Simulation summary

At the r²SCAN level, SbIn (space group C2/m, monoclinic) shows a mean density of states in a window of roughly ±0.2 eV centred on EF of 0.501 states/eV per atom and an average electron speed at the Fermi level of 11.98 10⁵ m/s. According to PBE, MoSnCu2S6 (space group R3, rhombohedral) has a mean density of states in a window of roughly ±0.2 eV centred on EF of 0.333 states/eV per atom. At the PBE level, NiRuGe2 (space group P21, monoclinic) shows an average volume per atom of 13.8 Å3/atom. According to vdW-DF-cx, SnCuNiCo (space group P21/m, monoclinic) has a net magnetic moment μ of 0.31 μB per atom. According to r²SCAN, TiWC (space group P3m1) has a c13 of 131.3 GPa, a c33 of 498.4 GPa, a c44 of 111.5 GPa, an isotropic Poisson ratio (VRH) of 0.282, a longitudinal acoustic velocity (polycrystalline average) of 6.324 km s⁻¹ and a polycrystalline shear wave velocity of 3.482 km s⁻¹. According to PBEsol, HfSiC2 (space group P63mc, hexagonal) has an average volume per atom of 13.0 Å3/atom. At the PBE+U level, SnMn3Rb2F12 (space group R-3m, rhombohedral) shows an average volume per atom of 18.7 Å3/atom. According to LDA, Be4Se3S (space group P-43m, cubic) (biaxial ε∥ = -2%, (111) plane) (remark: doubtful) has a lowest optical phonon frequency at Γ (imaginary shown as negative) of 138.2 cm-1. At the RPBE level, cubic CoGe (remark: without LO-TO splitting) shows an ω_max(Γ) of 278 cm-1. According to LAK, SnHfS2Se2 (space group P2/m, monoclinic) (biaxial ε∥ = +1%, (100) plane) (remark: doubtful: it includes the strain energy of another functional's geometry) has a strain energy per atom of -4.105 meV atom⁻¹. At the EAM (force field) level, CuAu7 (space group C2/m, monoclinic) (biaxial ε∥ = +1%, (100) plane) shows a strain energy per atom of 1.320 meV atom⁻¹ and a mean in-plane stress σ∥ (positive = tensile) of 1.310 GPa. According to rev-vdW-DF2, TaNbW2Se8 (space group Pmm2) (+1.6% biaxial strain in the (010) plane) has a maximum distance from Ta to its first-shell neighbors of 2.606 angstrom and an ε⊥ (normal to the (010) plane) of -0.619 %. At the PW91 level, beta-GaAlO3 (space group C2/m) (+3% uniaxial strain along [010]) shows an electron effective mass of 0.30 mₑ. According to r²SCAN, Ti8CN3 (space group P2/m, monoclinic) (P = 3 GPa) has a computed band gap of 0.00 eV. At the PBEsol level, TiLi8O6 (space group P63cm, hexagonal) shows a computed band gap of 4.14 eV. According to PET-MAD-S 1.6 (machine-learned potential), AlCuNb2 (space group Pmmm, orthorhombic) (biaxial ε∥ = -1%, (001) plane) has an average volume per atom of 15.4 Å3/atom.